r2SCAN+U gives Ce3AmV4O16 (P-4m2) an occupation n_5f per Am atom of 6.2, a barycentre of the filled part of the Am 5f band referenced to the Fermi energy of -1.00 eV, an occupation n_3d per V atom of 2.9, a barycentre of the filled part of the V 3d band referenced to the Fermi energy of -5.69 eV, an occupation n_2p per O atom of 4.7 and a barycentre of the filled part of the O 2p band referenced to the Fermi energy of -4.68 eV.